* BaSr3O3 (R3m): DFT-PBEsol hole effective mass mh* harmonically averaged over directions 1.101 m0, modulus of rigidity (Hill average) 12.84 GPa, polycrystalline Young's modulus (Hill) 34.91 GPa, highest Gamma-point phonon wavenumber of the calculated cell 352.8 cm⁻¹, mixing enthalpy with respect to P-43m Ba₄O₃ and P-43m Sr₄O₃ 6.435 meV/atom, Hill-averaged Poisson ratio 0.359
* ZnCaBr₂ (R-3m, no. 166): DFT (r2SCAN) hole effective mass mh* harmonically averaged over directions 1.399 m0
* SrNaSb (F-43m, no. 216): DFT (r2SCAN) (remark: doubtful) hole effective mass mh* harmonically averaged over directions 3.299 m0
* TiGeP₂O (Cc, no. 9): WC (remark: doubtful: this method may have relaxed the cell to another structure than the given one) hole effective mass mh* harmonically averaged over directions 0.326 m0
* AlInCuLiS₄ (I-4, no. 82): vdW-DF2 hole effective mass mh* harmonically averaged over directions 1.286 m0
* K5H4I (Immm): DFT (LDA) (remark: doubtful) hole effective mass mh* harmonically averaged over directions 3.769 m0
* LiScSSe (P3m1): WC hole effective mass mh* harmonically averaged over directions 0.401 m0
* Li₆Br₂I₃Cl (P1, no. 1): DFT-PBEsol (remark: doubtful) hole effective mass mh* harmonically averaged over directions 1.208 m0
* InAlTe2 (Cm): rVV10 hole effective mass mh* harmonically averaged over directions 0.397 m0, modulus of rigidity (Hill average) 11.09 GPa, polycrystalline Young's modulus (Hill) 28.29 GPa, Hill-averaged Poisson ratio 0.276
* TlRb₂NaCl₆ (R-3, no. 148): DFT (r2SCAN) (remark: doubtful) hole effective mass mh* harmonically averaged over directions 2.268 m0
* InLu₃C₆N₁₂ (R3, no. 146): r2SCAN+SOC hole effective mass mh* harmonically averaged over directions 1.825 m0, mixing enthalpy with respect to R-3c Lu₂C₃N₆ and R-3c In₂C₃N₆ 4.666 meV/atom
* YMg₂SbO₆ (R-3, no. 148): r2SCAN+D3(BJ) hole effective mass mh* harmonically averaged over directions 2.003 m0
* SnScIO₆ (P312, no. 149): DFT (r2SCAN) (remark: doubtful) hole effective mass mh* harmonically averaged over directions 0.583 m0
* Ba4SbTe2Br (I4/mmm): r2SCAN+D3(BJ) hole effective mass mh* harmonically averaged over directions 0.407 m0
* InBiSb₂S₆ (R3m, no. 160): r2SCAN+D3(BJ) hole effective mass mh* harmonically averaged over directions 1.513 m0
* CaNa₂KH₅ (Immm, no. 71): AM05 (remark: doubtful) hole effective mass mh* harmonically averaged over directions 1.488 m0